- gallium nitride (GaN), As–Mn defect pair (As_N–Mn_Ga), charge +2, spin 1, about C3v symmetry, nucleus: Ga with 4 N at 1.93 to 1.95 Å, 5.82 Å from the atom with the most spin, mean of 6 alike: PBEsol on HSE06 geometries (remark: the isotropic part lacks core polarization) ⁶⁹Ga isotropic hyperfine coupling 2.77 MHz, ⁶⁹Ga anisotropic hyperfine parameter b (A∥ = a + 2b) 0.34 MHz
- β-gallium oxide, Li–Zr defect pair (Li_Ga–Zr_Ga), charge 0, spin 1/2, on the Ga site with 4 O at a mean 1.84 Å and the Ga site with 6 O at a mean 2.00 Å, about C1 symmetry, nucleus: Ga with 4 O at 1.83 to 1.86 Å, 3.28 Å from the atom with the most spin: PBEsol on HSE06 geometries (remark: the isotropic part lacks core polarization) ⁶⁹Ga isotropic hyperfine coupling -22.3 MHz, ⁶⁹Ga anisotropic hyperfine parameter b (A∥ = a + 2b) 0.71 MHz